Computed values

At the PBEsol level, BaPt2GeBi [P21/m] (remark: without LO-TO splitting) shows a highest zone-center phonon frequency of 215 cm⁻¹.

At the SG4 level, the (010) monoclinic Al2InN3 surface [#9] (14.6 Å thin film) shows an electron affinity of 3.63 eV.

At the r2SCAN level, the (001) orthorhombic GaMgSc surface [#62] (16.6 Å thin film) shows a density of states within about 0.2 eV of the Fermi level of 0.645 states/eV per atom.

According to PET-MAD-S 1.6 (machine-learned potential), trigonal CN3VW3 [#156] has a bulk modulus of 314 GPa.

At the PBEsol level, the (110) orthorhombic HgSSeZn surface [#17] (4.1 Å thin film) shows a surface energy of 0.23 J/m².

According to PBEsol, hexagonal NiPY [#194] has a density of states within about 0.4 eV of the Fermi level of 0.474 states/eV per atom.

According to r2SCAN, a Sb substitutional on Ni (site 2 of 2) in α-nickel molybdate (1/4 substitution) (remark: doubtful) has a substitution energy of 2.51 eV.

According to DD-RSH-CAM, a Re substitutional on Nb in trigonal Ba3Nb2O9Sr [#164] (doped with 25% rhenium) (remark: doubtful) has a calculated widest gap near the Fermi level of 2.093 eV.

At the PBEsol+DMFT level, L10 CoPt [#123] shows a largest lasting moment of a d shell in the paramagnet of 1.240 μB and a largest instantaneous moment of a d shell of 1.786 μB.

According to PBEsol, As substituting for Te (next to 1 Cd and 3 Hg) in Cd2HgZnTe4 [R3m] (1 in 16) has a calculated gap between filled and empty levels of 0.000 eV.

At the PBEsol level, orthorhombic AgW3 [#71] shows a lowest optical phonon at the zone centre (negative if imaginary) of 86.51 cm⁻¹.

According to HSE06, the (001) monoclinic CoCr2Se4 surface [#12] (10.9 Å thin film) (remark: doubtful: it includes the strain energy of another functional's geometry) has a surface energy of 1.99 J/m².